When ScCuZnP2 [P3m1] is calculated with r²SCAN, the mass density is 4.82 g/cm³, the E_hull (compound itself excluded from the hull) is -22 meV/atom, the cohesive energy (E_coh) is 4.06 eV atom⁻¹ and the Fermi-level density of states is 0.01 per eV per atom.